DFT results

1. monoclinic ZrO2 in P21/c, Sc on Zr's site next to Y on Zr's site, charge -1, spin 1/2, about C1 symmetry, nucleus: Zr with 7 O at 2.06 to 2.19 Å, 2.18 Å from the atom with the most spin: r2SCAN on HSE06 geometries (remark: this charge is never the stable one; the isotropic part lacks core polarization; in a test radical the isotropic part was over 25% off the all-electron value) b(⁹¹Zr) (axial hf coupling, A∥ = a + 2b) 0.53 MHz
2. ordered Hf0.5Zr0.5O2 in Pc, #7, La_Zr–Y_Zr, polar orthorhombic phase, Hf and Zr in alternate (001) planes, charge -1, spin 1/2, about C1 symmetry, nucleus: Zr with 7 O at 2.05 to 2.21 Å, 3.11 Å from the atom with the most spin: PBEsol on HSE06 geometries (remark: this charge is never the stable one; the isotropic part lacks core polarization) b(⁹¹Zr) (axial hf coupling, A∥ = a + 2b) 0.17 MHz